Simulation summary

With DFT-r2SCAN, we obtain for MgNb2N3 in P63/mmc a modulus of rigidity (G) of 176 GPa and an elastic modulus (E) of 430 GPa.